First-principles data

monoclinic Ga₄B₂N₄AsP (Cm, no. 8) / WC (remark: doubtful) / effective mass of electrons: 0.33 m0
orthorhombic BaAgGe₃ (Fmm2, no. 42) / r2SCAN / volume: 23 A^3/atom
2H-TaS₂, -1.5% uniaxial strain along [1-100] / HSE06+D3(BJ) / lowest zone-center optical phonon frequency (negative if imaginary): 34.47 cm-1
trigonal TaNb₃C₂Sb₂ (P3m1, no. 156) / PET-OMat-S (machine-learned potential) (remark: without LO-TO splitting) / top zone-centre optical mode: 608 cm-1
Ge (P43212), +3% biaxial strain in the (001) plane / HSE06 / calculated bandgap: 0.5 eV
cubic NbCoCuAl (F-43m, no. 216) / PBEsol+DMFT / calculated bandgap: 0.0 eV
Pt5In (P-62m), -1.6% biaxial strain in the (0001) plane / r2SCAN / electronic DOS in a window of about ±0.2 eV centered on the Fermi energy: 0.997 states/eV per atom / elastic strain energy: 7.931 meV atom⁻¹ / mean in-plane normal stress in the tension-positive convention: -5.129 GPa
monoclinic HfNbSi₄C₆ (Cm, no. 8) / r2SCAN (remark: without LO-TO splitting) / top zone-centre optical mode: 798 cm-1
cubic Mg₆HfO₈ (Fm-3m, no. 225) / WC / calculated lowest direct band-gap energy E_dir: 4.396 eV
NaCa3Zn2 (P4mm) / PET-OMat-S (machine-learned potential) / E_f: -0.1 eV atom⁻¹
half-Heusler LiCaP / PBEsol / lowest zone-center optical phonon frequency (negative if imaginary): 271.7 cm-1 / orientationally averaged electronic relative permittivity εr,∞: 6.291 / mean long-wavelength refractive index: 2.508 / birefringence n∥ − n⊥ relative to the optic axis: 0.000
trigonal Cd₂Zn₂SSe₃ (P3m1, no. 156) / PBEsol (remark: doubtful) / orientationally averaged electronic relative permittivity εr,∞: 7.209 / directionally averaged lattice thermal conductivity κL at 300 K: 5.398 W/(m K) / lattice thermal conductivity κ⊥ (normal to c) at 300 K: 6.072 W/(m K) / c-axis κ_lat at 300 K: 4.049 W/(m K) / isotropic average of the lattice thermal conductivity tensor at 300 K in the absence of isotopic disorder: 5.571 W/(m K) / mean long-wavelength refractive index: 2.685
trigonal ZrVS₃Se (P3m1, no. 156), on the lattice of ZrSnS3Se / rVV10 / electronic DOS in a window of about ±0.2 eV centered on the Fermi energy: 0.653 states/eV per atom / spin polarization around the Fermi energy: 88.30 % / maximum site-projected spin moment: 1.307 μ_B
Al7N2P5 (R3m) / PBEsol / θD^el: 539.8 K
trigonal ZrSn₂O₆ (P-31m, no. 162) / OFR2 / volume: 12 A^3/atom
tetragonal Sn₃GeO₈ (P-4m2, no. 115), at 10 GPa / r2SCAN / lattice parameter along the a axis: 3.878 Å / c-axis length: 9.702 Å / ρ: 6.337 g/cm3 / average nearest-neighbor distance ⟨dNN⟩: 1.949 Å / shortest bond length from O to its first coordination sphere: 1.832 Å / largest O–ligand distance in the first coordination shell: 2.074 Å
orthorhombic Li₂SnO₃ (Cmmm, no. 65), +2.4% uniaxial strain along [100] / HSE06+BSE / Eb (lowest direct exciton): 0.508 eV / spectral position of the lowest-energy bright exciton: 3.828 eV / index of refraction n at a wavelength of 589 nm accounting for electron-hole attraction: 1.914
rhombohedral Sc₂SiGeS₆ (R3, no. 146), on the lattice of Sc2SiGeSe6 / HSE06+D3(BJ) (remark: without LO-TO splitting) / top zone-centre optical mode: 509 cm-1
hexagonal Zr₃CoPtNiAl₃ (P-6, no. 174) / LDA (remark: doubtful: it includes the strain energy of another functional's geometry) / E_f: -0.8 eV atom⁻¹
Sc6AsP2Se3 (C2/m) / LDA / electronic DOS in a window of about ±0.4 eV centered on the Fermi energy: 0.372 states/eV per atom / mixing energy relative to Sc₂AsSe and Sc₂PSe in the P4/mmm structure: -0.950 meV atom⁻¹
GaSb (Fm-3m) / PBEsol / volume: 23 A^3/atom
orthorhombic LaScO₃, +2.4% uniaxial strain along [010] / r2SCAN / largest Sc–ligand distance in the first coordination shell: 2.151 Å / average transverse strain: -0.646 %
LaPtAsO6 (P312) / LDA / static dielectric constant κ: 14
tetragonal Mo₂Si (I4/mcm, no. 140), +3.6% shear strain between [100] and [001] / r2SCAN (remark: without LO-TO splitting) / top zone-centre optical mode: 477 cm-1